Computed values

Task: estimate the MACE-MPA-0 (machine-learned potential) result for a neutral Pt vacancy in Sc3Pt2Au (P4/mmm) (24-atom cell, from the pure elements).
Answer: formation energy 2.54 eV

Task: estimate the r²SCAN+SOC result for the (100) TaW3Mo4 surface (Immm) (film thickness 7.9 Å).
Answer: density of electronic states g(E) within roughly 0.2 eV on either side of the Fermi level 0.824 states/eV per atom

Q: What does r2SCAN meta-GGA give for the (110) surface of Sc4ZrRh (C2/m) (9.4 Å film)?
A: The ⟨d_NN⟩ is 2.738 Å, the film thickness (nucleus to nucleus) is 8.626 Å and the shortest interatomic distance is 2.550 Å.

Q: What does r²SCAN+rVV10 give for VRe2O8 (P-3m1) (remark: doubtful: the gap is so narrow that the bands may be inverted)?
A: The harmonic average of the effective mass of holes over crystal directions is 0.940 m0.

Q: What does PET-MAD-S 1.6 (machine-learned potential) give for HfRh2Al5 (I4/mmm)?
A: The frequency of the lowest Γ-point optical mode (negative values denote imaginary frequencies) is 107.7 1/cm.

Q: What does WC give for a neutral Zn vacancy (next to 3 S and 1 Se) in Hg2Zn2S3Se (Pm) (32-atom supercell, referenced to the pure elements) (remark: doubtful: it includes the strain energy of another functional's geometry)?
A: The formation energy is 3.28 eV.

Q: What does r2SCAN meta-GGA give for a neutral Se vacancy (site 3 of 6) in SnGeSe2 (P3m1) (supercell of 36 atoms)?
A: The mean radial displacement of the defect's first coordination shell (positive outward) is -0.103 Å and the largest displacement magnitude among host-lattice atoms is 0.663 Å.

Q: What does r2SCAN meta-GGA give for K at the Cs position in Cs2TcF6 (P-3m1) (K doping level: 16.7%)?
A: The density of electronic states g(E) within roughly 0.4 eV on either side of the Fermi level is 0.933 states/eV per atom.

Task: estimate the rev-vdW-DF2 result for a two-dimensional crystal of At2Br (C2) (2 layers thick).
Answer: IP 6.03 eV

Task: estimate the B1WC result for Sb at the P position (next to 3 Al and 1 In) in InAl3P2As2 (P1) (1 out of 12).
Answer: calculated largest energy gap near the Fermi level 1.834 eV and calculated HOMO-LUMO energy gap ΔE_HL 1.834 eV

Task: estimate the DFT (PBEsol) result for the (11-20) Y2BiTe surface (R-3m) (film thickness 6.6 Å).
Answer: density of electronic states g(E) within roughly 0.2 eV on either side of the Fermi level 0.511 states/eV per atom

Q: What does MS-B86bl give for a neutral Sc-on-Zn antisite in ScCuZnAl (F-43m) (supercell of 32 atoms)?
A: The density of electronic states g(E) within roughly 0.4 eV on either side of the Fermi level is 0.381 states/eV per atom.

Task: estimate the DFT (PBEsol) result for In2Ge2O7 (Fd-3m).
Answer: calculated energy band gap 1.31 eV
Experimentally, In2Ge2O7 (C2/m) has a band gap of 4.43 eV.

Q: What does r2SCAN meta-GGA give for Ru2NiGeSi2 (P4/mmm)?
A: The density of electronic states g(E) within roughly 0.2 eV on either side of the Fermi level is 0.316 states/eV per atom.

Q: What does DFT-LDA give for Mn substituting for Ti in TiAl2 (P63/mmc) (1 in 12)?
A: The density of electronic states g(E) within roughly 0.4 eV on either side of the Fermi level is 0.510 states/eV per atom, the degree of spin polarisation around E_F is 0.02 %, the total spin magnetic moment of the cell is 2.342 Bohr magnetons and the maximum site-projected spin moment is 3.494 Bohr magnetons.

Q: What does HSE06 hybrid DFT give for the (100) Hf2CrSi2 surface (P4/mbm) (film thickness 12.8 Å)?
A: The density of electronic states g(E) within roughly 0.2 eV on either side of the Fermi level is 0.370 states/eV per atom, the degree of spin polarisation around E_F is -19.69 % and the maximum site-projected spin moment is 3.403 Bohr magnetons.